1. Si2H6 adsorbed on Rh(211) precovered with hexafluoroacetylacetonate at 1.7 per nm², 1.78 nm² cell, hfac: hexafluoroacetylacetonate: rev-vdW-DF2 (remark: an adsorbed state may be short-lived; only a state on top of the layer, and a chemisorbed one may have been missed; it may split as it lands; the layer has a lower arrangement that the search missed) largest Si-H bond length inside the adsorbate 1.50 Å, internal Si-Si bond length of the adsorbate 2.34 Å